First-principles data

Q: What does r²SCAN give for PbGeSi4N8 (space group Pm, No. 6)?
A: The effective mass of electrons is 0.56 m₀.

Task: estimate the HSE06+D3(BJ) result for AsAt3 (space group R-3, No. 148).
Answer: computed Eg (direct) 2.057 eV and hole conductivity effective mass (directional harmonic mean) 0.628 m₀

Q: What does PET-MAD-S 1.6 (machine-learned potential) give for Ga3InN3Sb (space group P3m1, No. 156) (remark: doubtful: the cell is unstable against strain in DFT)?
A: The incompressibility is 71 GPa.

Task: estimate the HLE16 result for epsilon-Bi2O3.
Answer: computed Eg (direct) 3.338 eV
Experiment gives Bi2O3 (β, tetragonal, P-421c) a band gap of 2.58 eV.

Task: estimate the WC result for Ni3Ru (space group Pm-3m, No. 221) (at the lattice parameters of RuPd3).
Answer: elastic tensor component C12 39.46 GPa, elastic tensor component C44 51.95 GPa, maximum atom-resolved spin moment 1.877 μB, Hill-averaged Poisson ratio 0.217, longitudinal wave velocity of the polycrystalline aggregate 3.728 km/s and aggregate shear-wave velocity VS 2.241 km/s

Q: What does MS-B86bl give for IrBa2O4 (space group I4/mmm, No. 139)?
A: The N(E) within ~0.2 eV of EF is 0.542 states/eV per atom.

Q: What does r²SCAN give for PbPtSr (space group P213, No. 198) (biaxially strained by +1.5% in the (001) plane)?
A: The crystal density is 8.894 g/cc, the mean distance to the closest neighbouring atom is 2.854 Å, the shortest Pt–neighbor distance in the first coordination shell is 2.698 Å, the d_max from Pt to its first coordination shell is 2.702 Å and the strain along the (001) plane normal is -1.599 %.

Q: What does optPBE-vdW give for HgK2Se2 (space group C2/m, No. 12)?
A: The cell volume per atom is 37.6 Å³ per atom.